| compound | symmetry | system | observed | method | remark | surface energy per unit area [J/m²] |
|---|---|---|---|---|---|---|
| Hf3Ge7TcSiF32 | Pm | (010) surface | - | r²SCAN+rVV10 | - | 0.2 |
| Th$_{2}$U$_{2}$Hf$_{5}$P$_{10}$ | P-1 | (1-10) slab | - | DFT-r2SCAN | - | 1.1 |
| Ti$_{8}$Ge$_{16}$O$_{47}$Se | P1 | (100) slab | - | DFT-r2SCAN | - | 0.6 |
| YCuSb | P6$_{3}$/mmc | (10-12) slab | - | DFT-r2SCAN | - | 1.2 |
| GdBe2Ge2 | I4/mmm | (116) surface | - | DFT-r2SCAN | - | 0.8 |
| NbMoO$_{4}$ | Pbcn | (111) slab | - | DFT-r2SCAN | - | 1.2 |
| ScAg$_{3}$Hg$_{2}$ | P2$_{1}$/m | (301) slab | - | DFT-r2SCAN | - | 0.8 |
| Y$_{7}$Ga$_{16}$Pb | P6/mmm | (10-11) slab | - | DFT-r2SCAN | - | 1.0 |
| TiP-type zirconium monoarsenide | - | (10-12) slab | - | DFT-r2SCAN | - | 1.4 |
| alpha-diiron trioxide | - | (0001) slab | Fe2O3 (haematite, R-3c): mean surface energy = 1.357 J/m² (surface free energy in vacuo) | r²SCAN+U | - | 1.4 |
| TlScTeO$_{6}$ | P321 | (11-20) slab | - | DFT-r2SCAN | - | 1.2 |
| LiVO$_{2}$(OH)$_{2}$ | P1 | (111) slab | - | r²SCAN+rVV10 | - | 0.5 |
| ZrIr | Cmcm | (110) slab | - | DFT-r2SCAN | - | 2.0 |
| NaPaPd6 | P4/mmm | (201) surface | - | DFT-r2SCAN | - | 1.3 |
| Ba4ZnInNb2O12 | P4/mmm | (102) surface | - | DFT-r2SCAN | - | 1.0 |
| Ti$_{3}$Mo$_{2}$Ru$_{2}$ | R-3m | (01-12) slab | - | DFT-r2SCAN | - | 3.0 |
| Ti$_{5}$Re$_{3}$OsPd | P4mm | (001) slab | - | DFT-r2SCAN | - | 1.9 |
| LaPtGa6 | P4/mmm | (112) surface | - | DFT-r2SCAN | - | 1.0 |
| KGaAs2O7 | P-1 | (001) surface | - | DFT-r2SCAN | perhaps lowered by a distortion | 0.5 |
| Sc$_{2}$NiGe$_{6}$ | Cmmm | (021) slab, NSP calculation | - | DFT-r2SCAN | - | 1.2 |
| SmBe$_{2}$Si$_{2}$ | I4/mmm | (105) slab | - | DFT-r2SCAN | - | 1.0 |
| Y$_{3}$Si$_{2}$ | R-3 | (0001) slab | - | DFT-r2SCAN | - | 1.0 |
| Hg$_{5}$Ga$_{2}$Se$_{8}$ | I-4m2 | (001) slab | - | DFT-r2SCAN | may be polar | 0.8 |
| CaLu5Sc5SiO18 | Cm | (001) surface | - | DFT-r2SCAN | may be polar | 1.1 |